DFT results

Calculations on CePtSi (I4$_1$md) with HSE06 yield a calculated band gap of 0.0 eV. When it is measured, the band gap is 0 eV (a metal, no gap). Calculations on CoCuF4 (Cmmm) (1 + 1 superlattice) with TPSS yield a calculated band gap of 0.0 eV.